Task: estimate the DFT-r2SCAN result for USr₂Li₃S₆ [C2/m].
Answer: calculated direct band gap 1.53 eV and calculated electronic band gap Eg with SOC included 1.30 eV

Task: estimate the DFT-HSE06 result for Ce₃NaGeS₇ [P6₃].
Answer: calculated direct band gap 3.14 eV

Q: What does DFT-HSE06 give for Co₄CaO₈ [C2/m]?
A: The calculated direct band gap is 2.48 eV.

Q: What does DFT-HSE06 give for BaPaTaS6 [P-31c]?
A: The calculated direct band gap is 2.51 eV, the calculated electronic band gap Eg with SOC included is 2.37 eV and the calculated minimum direct band gap with spin-orbit coupling is 2.43 eV.

Q: What does DFT-HSE06 give for KPbMnCl5 [C2/c]?
A: The calculated direct band gap is 4.85 eV and the calculated electronic band gap Eg with SOC included is 4.08 eV.

Q: What does r2SCAN+rVV10 give for SnGeTe2 [Pnma]?
A: The calculated direct band gap is 0.73 eV and the calculated electronic band gap Eg with SOC included is 0.22 eV.

Q: What does DFT-HSE06 give for cubic perovskite RbPbF3 [Pm-3m]?
A: The calculated direct band gap is 3.95 eV, the calculated electronic band gap Eg with SOC included is 2.75 eV and the calculated minimum direct band gap with spin-orbit coupling is 2.75 eV.

Q: What does r2SCAN+rVV10 give for NpRb₃Sb₂Te₆ [C2/m]?
A: The calculated direct band gap is 1.43 eV and the calculated electronic band gap Eg with SOC included is 1.07 eV.

Task: estimate the DFT-HSE06 result for C4H12AlLi [P21/c].
Answer: calculated direct band gap 5.85 eV and calculated electronic band gap Eg with SOC included 5.85 eV

Q: What does DFT-HSE06 give for Ta₂La₃O₂N₅ [I4/mmm]?
A: The calculated direct band gap is 1.42 eV, the calculated electronic band gap Eg with SOC included is 1.25 eV and the calculated minimum direct band gap with spin-orbit coupling is 1.27 eV.

Q: What does DFT-HSE06 give for CdSeHBr [C2/m]?
A: The calculated direct band gap is 3.37 eV and the calculated electronic band gap Eg with SOC included is 3.10 eV.

Task: estimate the DFT-HSE06 result for tetragonal CoBa₂Si₂O₇.
Answer: calculated direct band gap 4.80 eV